Computed values

r2SCAN+rVV10 gives N in place of O at the 180° domain wall on (21-30) in wurtzite ZnO (an IDB* with a kink every 2½ cells, whose step moves those kinks, charge -1, one defect per 89 Å² of wall) a shortest N bond length at the most stable site at the domain wall of 1.89 Å, a QB(N), lowest-energy site at the wall of -1.52 e, a min. N bond length (preferred domain) of 1.90 Å and a q_Bader(N) in the preferred domain of -1.52 e.